{"formula": "Bi2Sb4S2Te7", "sg": "P3m1", "case": "Cl substituting for Te (site 5 of 7), 1 in 21", "xc": "PBEsol+D3(BJ)", "remark": "doubtful: it includes the strain energy of another functional's geometry", "substitution energy E_sub [eV]": -0.3}
{"formula": "MnCo5Al4", "sg": "P4/mmm, No. 123", "case": "neutral missing Al atom (v_Al) (site 2 of 2), vs. pure elements, 40 atoms/cell", "xc": "MACE-MPA-0 (machine-learned potential)", "formation energy E_f [eV]": 3.4}
{"formula": "Ir2Co3Ag", "sg": "P3m1", "case": "(11-20) surface, 8.0 Å film", "xc": "DFT-r2SCAN", "DOS near EF (about ±0.2 eV) [states/eV per atom]": 0.699, "DOS spin polarization near EF [%]": -42.32, "largest atomic spin magnetic moment [Bohr magnetons]": 2.216}
{"formula": "TiAu4(100)", "sg": "I4/m, No. 87", "case": "film 6.5 angstroms in thickness", "xc": "MS-B86bl", "work function [eV]": 4.9}
{"formula": "B8PAs6Sb", "sg": "Cm, No. 8", "case": "neutral missing As atom (v_As) (site 4 of 6), supercell of 32 atoms", "xc": "DFT-r2SCAN", "mean radial displacement of the defect's first coordination shell (positive outward) [Å]": -0.101, "greatest distance moved by any host atom [Å]": 0.674}
{"formula": "WOI3", "sg": "P42/mnm, No. 136", "case": "neutral Cu interstitial defect (Cu_i), supercell of 40 atoms", "xc": "rVV10", "remark": "doubtful: the run may have ended in a false, metastable or unconverged electronic or spin state", "DOS spin polarization near EF [%]": 17.93, "M_tot per cell [Bohr magnetons]": 6.895}
{"formula": "YNiCu", "case": "(110) thin film, approximately 9 Å thick, indexed in the ordered unit cell, with Au on the outermost Cu sites", "xc": "DFT-PBEsol", "DOS near EF (about ±0.2 eV) [states/eV per atom]": 0.651}
{"formula": "Ti3Pd4In2(10-10)", "sg": "P-3m1, No. 164", "case": "film 7.7 angstroms in thickness", "xc": "DFT-HSE06", "work function [eV]": 4.1}
{"formula": "WMoRu6", "sg": "P-3m1", "case": "(10-10) surface, 9.4 Å film", "xc": "r2SCAN+SOC", "DOS near EF (about ±0.2 eV) [states/eV per atom]": 0.874}
{"formula": "Y6As5Bi", "sg": "C2/m, No. 12", "xc": "MACE-MPA-0 (machine-learned potential)", "B0 [GPa]": 71}
{"formula": "HfPo(001)", "sg": "Fm-3m, No. 225", "case": "film 11.9 angstroms in thickness", "xc": "PBEsol+SOC", "DOS near EF (about ±0.2 eV) [states/eV per atom]": 0.927}
{"formula": "Pd9AuIn2", "sg": "P4/mmm", "case": "neutral In vacancy, 24-atom cell", "xc": "DFT-r2SCAN", "DOS near EF (about ±0.4 eV) [states/eV per atom]": 0.894}
{"formula": "MgBe2Te3(010)", "sg": "Cc, No. 9", "case": "film 6.3 angstroms in thickness", "xc": "r2SCAN+D3(BJ)", "ionization potential [eV]": 5.5}
{"formula": "MgHf2Ir3", "sg": "P4/mmm, No. 123", "xc": "DFT-r2SCAN", "remark": "doubtful", "DOS near EF (about ±0.2 eV) [states/eV per atom]": 0.384}
{"formula": "NiTi2O5(001)", "sg": "Cmcm, No. 63", "case": "film 4.9 angstroms in thickness", "xc": "DFT-PBEsol", "ionization potential [eV]": 4.5}
{"formula": "beta-Ga2Se3", "sg": "Cc, No. 9", "case": "Nb-for-Ga substitution (Nb_Ga) (site 2 of 2), substituted fraction x = 1/12", "xc": "SCAN+rVV10", "remark": "doubtful: it includes the strain energy of another functional's geometry", "substitution energy E_sub [eV]": 1.0}